First-principles data

At the DFT (r2SCAN) level, MgTe2O5 (#60) shows a centroid of the Mg-projected phonon DOS of 301 cm-1, a centroid of the Te-projected phonon DOS of 182 cm-1 and a centroid of the O-projected phonon DOS of 409 cm-1.
At the DFT (r2SCAN) level, Mg2Si (#225) shows an orientation-averaged linear expansion coefficient α(300 K) of 13.8 10⁻⁶/K, a mean αL (300–1000 K) of 14.9 10⁻⁶/K, a fully quasi-harmonic thermal expansion coefficient at 300 K of 14.5 10⁻⁶/K, a thermodynamic Gruneisen parameter (300 K) of 1.34, a thermal pressure slope αV·KT at 300 K of 2.3 MPa/K and a zero-point volume expansion of 0.79 % of volume. Measurements on Mg2Si (Fm-3m) find a linear thermal expansion coefficient of 14.8 10⁻⁶/K (CaF2 type) and a Grüneisen parameter of 1.32 (high-temperature value, thermal expansion).
At the r2SCAN+rVV10 and HSE06 level, AlInMnSe4 (#82) (remark: signs depend on the cell's orientation) shows a piezoelectric coefficient d14 of 6.0 pC/N, a piezoelectric coefficient d15 of 1.1 pC/N, a piezoelectric coefficient d31 of 1.0 pC/N and a piezoelectric coefficient d36 of 9.1 pC/N.
At the DFT (r2SCAN) level, Ti2HfO (#65) shows a temperature coefficient of resistance (TCR) at 300 K of 0.40 % per K, a 77 K resistivity of 2.4 uOhm cm, an electrical resistivity ρ at 300 K of a 8 nm wire oriented along the most favourable of the three axes of 24 uOhm cm, a current-weighted electron mean free path at 300 K of 7.0 nm, a Drude scattering time τ at 300 K of 15 fs and a Wiedemann–Franz estimate of κe at T = 300 K of 32 W/mK.
According to r2SCAN+U, Mg14NiVO16 (P4/mmm) (remark: without LO-TO splitting) has a highest optical phonon frequency at Γ of 636 cm-1.
According to DFT (r2SCAN), orthorhombic-I ZrO2 (Pbca) (at 300 K) has an a-axis phonon thermal conductivity κph of 12 W/mK, a b-axis lattice thermal conductivity of 9.4 W/mK and a κL along c of 12 W/mK. When ZrO2 (fluorite, Fm-3m) is measured, the thermal conductivity is 2.1 W/(m K). When ZrO2 (phase not stated) is measured, the thermal conductivity is 2 W/(m K) (273 to 1473 K).
According to r2SCAN+rVV10, AuYBaTe3 (#11) has a highest phonon frequency ω_max of 192 cm-1, a highest Γ-point LO phonon wavenumber of 192 cm-1, a phonon band center of 92 cm-1, a Debye characteristic temperature from the first moment of the phonon spectrum of 176 K, a maximum phonon gap width Δω_max of 0 cm-1 and a zero-point energy of 17.0 meV atom⁻¹.
According to HSE06+SOC, AlGeTe (R-3m) has a 600 K conductivity-to-relaxation-time ratio (undoped) of 3e-05 ×10¹⁸ per Ω m s and a 900 K conductivity-to-relaxation-time ratio (undoped) of 0.0031 ×10¹⁸ per Ω m s.
According to DFT (r2SCAN), CuLa3O6 (#10) (remark: without LO-TO splitting) has a highest optical phonon frequency at Γ of 605 cm-1.
According to DFT (r2SCAN), YInO3 (P63cm) (remark: signs depend on the cell's orientation) has an e15 coefficient of 0.00 C m⁻², an e31 coefficient of -0.05 C m⁻² and an e33 coefficient of -0.04 C m⁻².
At the DFT (r2SCAN) level, Al4Ga2AgLa (#123) shows a ρa(300 K) of 25 uOhm cm and a resistivity parallel to c at 300 K of 40 uOhm cm.
At the r2SCAN+U and HSE06 level, BaMn2O9P2 (#5) (remark: signs depend on the cell's orientation) shows an e34 coefficient of -0.08 C m⁻² and an e36 coefficient of 0.16 C m⁻².